Calculated properties

Sc5HfZn6, (010) surface slab, about 14 Å thick ({110} on the underlying cubic axes)
functional: SOGGA
electron work function: 3.83 eV

TiNbGe in P4/nmm, (1 0 1) face, 9.7 Å film
functional: hybrid DFT (HSE06)
electron work function: 3.14 eV

Ti2Nb, (001) surface slab, about 13 Å thick, with Zr for the outermost Ti
functional: DFT (PBEsol)
electron work function: 3.40 eV

CoGa2 in I4/mmm, (1 0 0) face, 4.0 Å film
functional: DFT (r2SCAN)
electron work function: 4.68 eV

Pd2Ni2AgIn5 in P3m1, (11-20) face, 8.8 Å film
functional: hybrid DFT (HSE06)
electron work function: 4.40 eV

Ni6Zn2Ge in P-62m, (10-10) face, 11.7 Å film
functional: vdW-DF2
electron work function: 5.11 eV

Sr4Sb2N in I4/mmm, (100) surface, 7.5 Å film
functional: DFT (r2SCAN)
electron work function: 3.21 eV

Zr5Fe4Co in P4/mmm, (1 1 0) face, 4.4 Å film
functional: DFT (r2SCAN)
electron work function: 3.68 eV

Pt5Sn in C2/m, (100) surface, 12.5 Å film
functional: DFT (r2SCAN)
electron work function: 5.02 eV

Nb2WMo2S10, vanadium dopant on a Mo site (site 2 of 2) in a sheet, 1 in 4
functional: DFT (r2SCAN)
electron work function: 6.11 eV

Sc3Hf2ZrN6 in C2/m, (0 1 0) face, 14.3 Å film
functional: hybrid DFT (HSE06)
electron work function: 2.40 eV

ZrAuGa in Pnma, (0 1 0) face, 8.0 Å film
functional: HISS
electron work function: 4.24 eV

Sr2Ti2Bi2OF2 in I4/mmm, (1 0 0) face, 8.1 Å film
functional: r2SCAN+SOC
electron work function: 2.36 eV

Sc4Ir2Si in R-3m, (11-20) face, 11.3 Å film
functional: DFT (r2SCAN)
electron work function: 3.62 eV

LaPtPdIn in P-6m2, (11-20) surface, 11.5 Å film
functional: DFT (PBEsol)
electron work function: 3.60 eV

Ca2Cu2Ga in C2/c, (0 1 0) face, 11.1 Å film
functional: DFT (r2SCAN)
electron work function: 3.13 eV

YGa3Al2 in P-3m1, (11-20) face, 6.8 Å film
functional: DFT (PBEsol)
electron work function: 3.92 eV

HfPd2In in P4/mmm, (110) surface, 4.7 Å film
functional: DFT (PBEsol)
electron work function: 4.26 eV

Pt7Sn3 in C2/m, (1 0 0) face, 15.2 Å film
functional: DFT (PBEsol)
electron work function: 4.49 eV

Nb2NiAs in P2_1/m, (0 1 0) face, 7.2 Å film
functional: DFT (PBEsol)
electron work function: 4.03 eV

MgPd5Al4 in P4/mmm, (1 1 0) face, 4.3 Å film
functional: DFT (r2SCAN)
electron work function: 4.57 eV

ScPdAg in I4mm, (1 0 0) face, 8.5 Å film
functional: hybrid DFT (HSE06)
electron work function: 3.67 eV

GaO in P4_12_12, (0 0 1) face, 9.0 Å film
functional: DFT (r2SCAN)
electron work function: 5.36 eV

LaZnAs2 in P4/nmm, (1 0 0) face, 6.1 Å film
functional: hybrid DFT (HSE06)
electron work function: 3.98 eV

W5As4, (110) surface slab, about 14 Å thick, with Sb for the outermost As
functional: DFT (PBEsol)
electron work function: 4.35 eV

NbRu2NiAl2 in Amm2, (0 1 0) face, 6.3 Å film
functional: r2SCAN+rVV10
electron work function: 4.68 eV

RuAl8 in I4/mmm, (1 0 1) face, 14.2 Å film
functional: DFT (LDA)
electron work function: 4.35 eV

PtAg, (10-11) surface slab, about 9 Å thick ({20-21} on the underlying hexagonal axes), with Cu for the outermost Ag
functional: DFT (LDA)
electron work function: 4.98 eV

Ta2Nb2C3 in R-3m, (11-20) surface, 7.8 Å film
functional: DFT (PBEsol)
electron work function: 3.86 eV

Y2SiSe in R-3m, (11-20) surface, 10.1 Å film
functional: DFT (PBEsol)
electron work function: 3.70 eV

Sc2ZrN3 in Immm, (001) surface, 19.1 Å film
functional: DFT (PBEsol)
electron work function: 2.27 eV

GdLa2O3, (10-10) film, about 9 Å thick (on the ordered crystal's own axes), with Lu for the outermost La
functional: HSEsol
remark: doubtful: this k-mesh is coarse for a metal
electron work function: 3.45 eV